DFT (r2SCAN) run on ordered CsMgP0.5Sb0.5 in P4mm, tetragonal finished: ρ_calc = 3.946 g/cm³, mean nearest-neighbor separation = 3.076 Å, cell parameter a = 4.722 Å, c lattice constant = 8.817 Å, mean Cs-site bond distance (CN = 13) = 3.969 Å